| crystal | space group | case | theory | remark | result |
|---|---|---|---|---|---|
| amorphous Si3N4 with 4.3 NH2 and 4.3 NH per nm² | - | reaction [C2H3O2]* + Mo(NMe2)4 → NMe2* + [C2H3O2]Mo(NMe2)3 (Mo(NMe2)4 = tetrakis(dimethylamido)molybdenum) at a full inhibitor layer of acetic acid (bound by AcOH + NH2* → C2H3O2* + NH3; 4.3 per nm²), less one molecule per cell,, 1.16 nm² cell | optB88-vdW//r2SCAN+rVV10 | not checked against measurements; an unconfirmed saddle; its edge-sharing tetrahedra may be unusually reactive; one patch of a glass that a learned potential made; the slab has a lower form | transition-state energy referenced to the reactants at infinite separation 1.23 eV; E<sub>a</sub> from the adsorbed state 2.26 eV |
| the gas-phase dissociative electron attachment e⁻ + SiHClBrI → SiClBrI + H⁻ | - | - | ωB97M-V//ωB97X-D3(BJ) | not checked against measurements | thermochemical threshold E<sub>th</sub>(0 K) 2.97 eV |
| one Nb atom on free-standing monolayer 1H-WSe2 with one Se vacancy in the upper face | - | at the transition state for passing through | r2SCAN+rVV10 | the top is a crossing of two electronic states | height above the mid-plane of the sheet -2.68 Å; Nb Bader charge 1.03 e; shortest Nb–Se distance d<sub>min</sub> 2.38 Å; shortest Nb–W distance d<sub>min</sub> 2.78 Å; energy penalty for distorting the sheet 2.62 eV |
| dissociative electron ionisation of an isolated HfOF molecule giving neutral HfF, O⁺ and 2 outgoing electrons | - | - | B2GP-PLYP-D3(BJ)//ωB97X-D3(BJ) | not checked against measurements | thermochemical threshold E<sub>th</sub>(0 K) 21.04 eV |
| the gas-phase dissociative ionization e⁻ + ScH2(OH) → ScH(OH)⁺ + H + 2 e⁻ | - | - | ωB97M-V//ωB97X-D3(BJ) | not checked against measurements | thermochemical threshold E<sub>th</sub>(0 K) 9.36 eV |
| alpha-Ti<sub>2</sub>Be<sub>17</sub> | - | cell and coordinates from the r²SCAN meta-GGA | HSE06 + Boltzmann transport with a constant mean free path | the same calculation in r2SCAN missed its lab check | effective carrier density derived from the magnitude of the averaged Hall coefficient at 295 K 1.90 ×10²² cm⁻³; μ<sub>H</sub>/λ at 295 K (mean free path λ in nm) 1.86 cm² V⁻¹ s⁻¹ |
| monoclinic HfO<sub>2</sub> | - | C dopant on an O site adjacent to a Si dopant on a Hf site (C<sub>O</sub>–Si<sub>Hf</sub>), charge +3, spin 1/2, on the O site with 3 Hf at a mean 2.08 Å, about C1 symmetry, nucleus: O with 1 Si at 1.75 Å and 3 Hf at 2.20 to 2.42 Å, 2.62 Å from the atom with the most spin | r2SCAN on HSE06 geometries | in a test radical the isotropic part was over 25% off the all-electron value | ¹⁷O hyperfine coupling (A<sub>xx</sub> + A<sub>yy</sub> + A<sub>zz</sub>)/3 -8.52 MHz; oxygen-17 anisotropic hyperfine constant b, defined by A∥ = a + 2b -3.08 MHz |
| pristine Ru(0001) | - | surface Ru atom (bonded to 9 Ru, and to C of the adsorbate; level with the adsorbate-free surface's top heavy atom; one of 3 alike) beside the adsorbed product of the step Ru(dmbd)(CO)3 → C9H9O3Ru* + H* (Ru(dmbd)(CO)3 dissociates at a C-H bond of one of the diene's methyls; dmbd = 2,3-dimethylbutadiene), adsorption density 0.99 nm⁻² | PBEsol ΔSCF on r2SCAN+rVV10 geometries | its lab check passed, but had no case like this; the product may have lower forms | Ru 3d5/2 binding energy (referenced to the Fermi level, calibrated to one measured line) 279.76 eV; ΔBE(Ru 3d5/2) vs. the substrate peak -0.23 eV |
| clean Si(001)-2×1, with one Ge atom just under the site | - | reaction BH3(g) → BH2* + H* (dissociative adsorption) at the two atoms of one dimer (bare Si and bare Si), 2.36 nm² cell | r2SCAN+rVV10 | this method missed its lab check on barriers | activation barrier from the adsorbed state 0.07 eV; apparent barrier referenced to separated reactants -2.13 eV; E<sub>a</sub>,rev 0.04 eV |
| SnCl<sub>2</sub> + Si<sub>2</sub>H<sub>6</sub> → Sn(SiH<sub>3</sub>)Cl + SiH<sub>3</sub>Cl (silylation, gas phase) | - | - | transition-state theory with Eckart tunneling on PBE0-D3(BJ)//ωB97X-D3(BJ) | not checked against measurements | log10(k<sub>∞</sub>/cm³ molecule⁻¹ s⁻¹) at 100 °C -29.2; log10(k<sub>∞</sub>/cm³ molecule⁻¹ s⁻¹) at 200 °C -26.1; log10(k<sub>∞</sub>/cm³ molecule⁻¹ s⁻¹) at 300 °C -24.0; log10(k<sub>∞</sub>/cm³ molecule⁻¹ s⁻¹) at 400 °C -22.6 |
| α-Al2O3 | R-3c | Ge on Al's site, charge -2, spin 1/2, about C3 symmetry, nucleus: Al with 6 O at 1.87 to 2.06 Å, 2.94 Å from the atom with the most spin | DFT-HSE06 | this charge is never the stable one | e²qQ/h of ²⁷Al 4.09 MHz; asymmetry of the EFG tensor 0.00; net unpaired spin inside the atomic Voronoi polyhedron 0.063 electrons; integrated s spin density inside the atomic PAW sphere 0.004 electrons; p-projected spin magnetization within the atom's PAW sphere 0.008 electrons; integrated d spin density inside the atomic PAW sphere 0.006 electrons |
| cubic diamond (C) | - | Ni at a substitutional site (Ni<sub>C</sub>), net spin moment: 1 μB for charge +1, 2 μB for charge 0 | HISS | the spin is unsure; this method missed its lab check | donor level (0/+1) above E<sub>v</sub> 1.55 eV; donor level (0/+1) below E<sub>c</sub> 4.47 eV |
| Pd | Fm-3m | (111)[11-2] shear loading, all other σ<sub>ij</sub> = 0 | RPBE | - | Cauchy shear stress τ under 19% shear deformation 1.68 GPa; Cauchy shear stress τ under 21% shear deformation 1.63 GPa; Cauchy shear stress τ under 24.5% shear deformation 1.36 GPa |
| gaseous SnF4(OMe2) | - | name: (dimethyl ether)tetrafluorotin | ωB97M-V//ωB97X-D3(BJ) | not checked against measurements | IP_vert 12.01 eV; adiabatic ionization potential (cation consists of loosely bound fragments) 10.39 eV; vertical electron affinity 0.35 eV; adiabatic electron affinity (AEA) with the anion as a loose complex of fragments 1.83 eV; vertical electron detachment energy of the weakly bound anionic fragment complex 4.25 eV |
| one N atom replacing one O atom in amorphous In-Zn oxide (In:Zn atomic ratio 2:1) | - | average of 4 substituted O sites with 3 In and 1 Zn neighbors | DFT-HSE06 | a learned potential made the glass; not checked against measurements, and a related check on crystals missed; the RPA puts such levels lower in energy | transition level (-1/+1) below E<sub>c</sub> 0.17 eV |
| gaseous MoCl5(OMe2)⁻ | - | triplet, anion of: pentachloro(dimethyl ether)molybdenum | ωB97M-V//ωB97X-D3(BJ) | the singlet is spin-contaminated, so the true gap is probably about twice this | singlet–triplet electronic energy gap (E<sub>S</sub> − E<sub>T</sub>) 0.35 eV |
| Ga(O<sub>2</sub>CH)⁺ + O<sub>2</sub>CH⁻ channel in the electron-impact ion-pair dissociation of gas-phase Ga(O<sub>2</sub>CH)<sub>2</sub> | - | - | ωB97M-V//ωB97X-D3(BJ) | not checked against measurements | thermochemical threshold E<sub>th</sub>(0 K) 8.18 eV |
| bare, unpassivated (110) NiAl | - | C atom (in C5CrO5; bonded to Cr, and to 2 Ni and 2 Al of the surface) of reacted Cr(CO)6 (split into C5CrO5 (on Al and Ni) and CO (on Ni)), adsorption density 1.08 nm⁻² | PBEsol ΔSCF on r2SCAN+rVV10 geometries | its lab check passed, but had no case like this; other products may be lower | C 1s binding energy (referenced to the Fermi level, calibrated to one measured line) 283.10 eV |
| the aqueous cleavage of the Si-H bond of Si-H at a corner of a ten-atom cage cut from silicon and capped with H, as on a (111) face (a cluster model of silicon) by HF2⁻ | - | 3 further explicit waters, etchant at 1 mol/L, associative path | LC-ωPBE-D3(BJ)/SMD//B3LYP-D4 | this method missed its lab check | relative Gibbs energy of the pre-reactive complex (25 °C, separated reactants as zero) 29.9 kJ mol⁻¹; G<sub>rel</sub> of the 1st TS (Si–F formation with 2-fold H transfer, 25 °C, separated reactants as reference) 80.8 kJ mol⁻¹; ΔG<sub>IM</sub> relative to the sum of the isolated reactants (adduct intermediate, T = 25 °C) 75.7 kJ mol⁻¹; ΔG‡ of TS2 (Si–H scission with H transfer, 25 °C) measured from the separated reactants 135.5 kJ mol⁻¹; Gibbs free energy of the product complex relative to the separated reactants at 25 °C 5.5 kJ mol⁻¹ |
| Si(111), with one H on each top Si atom | - | etch step (*Si)3SiH + Br2(g) → (*Si)2SiHBr + *SiBr (Br2 breaking the Si-Si back bond), 1.15 nm² cell | HSE06-D3(BJ)//r2SCAN+rVV10 with a ωB97M-V cluster correction | r2SCAN+rVV10 missed its lab check on barriers; a lower path may exist | intrinsic activation energy (relative to the adsorbed reactant) 1.19 eV; energy of the TS referenced to the separated reactants 1.01 eV; maximum energy climb along the reaction path, from any state to a later one 1.19 eV |
| dissociative electron ionisation of an isolated MnCl<sub>3</sub> molecule giving neutral MnCl<sub>2</sub>, Cl⁺ and 2 outgoing electrons | - | - | B2GP-PLYP-D3(BJ)//ωB97X-D3(BJ) | not checked against measurements | thermochemical threshold E<sub>th</sub>(0 K) 14.37 eV |
| amorphous SiO2 with 4.1 OH per nm² | - | bis(cyclopentadienyl)ruthenium adsorbed on a full inhibitor layer of bis(dimethylamino)dimethylsilane (bound by SiMe2(NMe2)2 + H* → SiC4H12N* + C2H7N; 2.1 per nm²), less one molecule per cell,, 1.45 nm² cell, gas at 10 Pa | transition-state theory on optB88-vdW//r2SCAN+rVV10 | not checked against measurements; one patch of a glass that a learned potential made; the reference layer relaxed to a lower form; the slab has a lower form; with estimated vibrations | log10(θ) at adsorption-desorption equilibrium for the intact molecule, 250 °C, reactions ignored -4.0 |
| the gas-phase dissociative ionization e⁻ + ZrCl(OH)2 → Zr(OH)2⁺ + Cl + 2 e⁻ | - | - | ωB97M-V//ωB97X-D3(BJ) | not checked against measurements | thermochemical threshold E<sub>th</sub>(0 K) 11.56 eV |
| the reaction BO* → B* + O* on Si-terminated MnP-type RhSi(011) (axes b < a < c) | - | - | harmonic transition-state theory on r2SCAN+rVV10//rev-vdW-DF2 | the same calculation in rev-vdW-DF2 missed its lab check on barriers | log10(k<sub>f</sub>/s⁻¹) at 200 °C -16.2; log10(k<sub>f</sub>/s⁻¹) at 300 °C -11.1; log10(k<sub>f</sub>/s⁻¹) at 400 °C -7.5; log10 of the reverse rate constant in s⁻¹ at 300 °C, per site at unit coverages 9.5 |
| C<sub>2</sub>H<sub>4</sub> adsorbate on the clean (111) surface of platinum | - | coverage 0.94 × 10¹⁴ cm⁻², molecular state | r2SCAN+rVV10 | this method missed its lab check | ΔE<sub>ads</sub> (negative means binding) -1.72 eV |
| gas-phase dissociative electron attachment e⁻ + Zr(NMe2)(OH)2 → Zr(OH)2 + NMe2⁻ | - | - | B2GP-PLYP-D3(BJ)//ωB97X-D3(BJ) | not checked against measurements; a ground state's spin is unsure | thermochemical threshold E<sub>th</sub>(0 K) 3.67 eV |
| atomic B on the Si-terminated tetragonal MoSi2(112) surface | - | 1.2 B/nm², most stable site | RPBE on rescaled rev-vdW-DF2 geometries | the same calculation in rev-vdW-DF2 missed its lab check on pure metals | B chemisorption energy (gas ref. BH<sub>3</sub> − 3/2 H<sub>2</sub>, exothermic negative) 0.35 eV |
| the aqueous cleavage of the Si-N bond of Si(NH2)2-NH in the ring Si(NH2)2NH(SiH2NH) (a cluster model of silicon nitride) by water | - | 3 further explicit waters, in pure water, associative path | ωB97M-V/C-PCM//B3LYP-D4 | this method missed its lab check; in ωB97M-V/SMD it lies below a neighboring minimum, so is no barrier from that side | relative Gibbs energy of TS3 (Si-N scission and H transfer, 25 °C, separated reactants = 0) -5.5 kJ mol⁻¹ |
| CHNH adsorbed on the (010) surface of NiSi with mixed Ni/Si termination (lattice parameters b < a < c) | - | - | rev-vdW-DF2 | - | shortest C–Si bond length between adsorbate and surface 1.87 Å; shortest C–Ni bond length between adsorbate and surface 2.20 Å; shortest N–Si bond length between adsorbate and surface 1.77 Å; intra-adsorbate C–H bond length 1.10 Å; intra-adsorbate C–N bond length 1.38 Å; intra-adsorbate N–H bond length 1.02 Å |
| reaction Al(CH3CH(CH2)CH3)2(CH2CHCH2)* → Al(CH3CH(CH2)CH3)(CH2CHCH2)* + CH3CH(CH2)CH3* on Al/Rh-terminated RhAl(110) | - | - | harmonic transition-state theory on optB88-vdW//rev-vdW-DF2 | the same calculation in rev-vdW-DF2 missed its lab check on barriers; no saddle was found on the path | log10 of the reverse rate constant in s⁻¹ at 300 °C, per site at unit coverages 10.3; log10 of the reactive sticking probability at 300 °C 0.0 |
| an O vacancy near the interface of monoclinic HfO2(001) on amorphous SiO2 | - | 2.6 Å into the monoclinic HfO2 from interface 2, at a site bonded to 4 Hf | DFT-r2SCAN | one site in one model; shallow levels aren't counted | favoured charge state with the Fermi level at the valence band edge of monoclinic HfO<sub>2</sub> 2 e; stable charge state at E<sub>F</sub> = E<sub>CBM</sub> of monoclinic HfO<sub>2</sub> 0.00 e |
| one added water molecule (whole or as two hydroxyls) in amorphous In-Ga-Zn oxide (In:Ga:Zn = 5:1:3) | - | at a site beside a void where it rests at charge 0 as two hydroxyls, with O bonded to Zn at 2.06 Å, In at 2.23 Å, In at 2.24 Å, and O bonded to Zn at 2.08 Å, In at 2.15 Å, In at 2.51 Å | DFT-r2SCAN | a learned potential made the glass; not checked against measurements, and a related check on crystals missed; one site in one model | dissociation energy ΔE<sub>diss</sub> (intact molecule → two hydroxyls) -0.31 eV |